Formula; Symmetry; Method; Nearest neighbours (K–Cl) [Å]; Nearest neighbours (K–Br) [Å]; Nearest neighbours (K–I) [Å]
K3IBrCl; P21/m, No. 11; r2SCAN+rVV10; 3.02; 3.26; 3.54